Computed values

With r2SCAN meta-GGA, we obtain for Sr₄Te₃ in R3̄m (-0.8% uniaxial strain along [1-100]) a lattice parameter a of 4.648 Å, a lattice parameter c of 46.12 Å, a density of 4.211 g cm⁻³, a ⟨d_NN⟩ of 3.326 Å, a smallest first-neighbour distance of strontium of 3.319 Å and a longest Sr bond length in the first coordination shell of 3.344 Å.
With DFT (PBEsol), we obtain for Al₅GaAs₆ in Pmm2 (+1.2% biaxial strain in the (001) plane) a lattice parameter a of 4.067 Å, a cell parameter along the b axis of 12.20 Å, a lattice parameter c of 5.599 Å, a density of 3.909 g cm⁻³, a ⟨d_NN⟩ of 2.468 Å and a smallest first-neighbour distance of aluminum of 2.467 Å.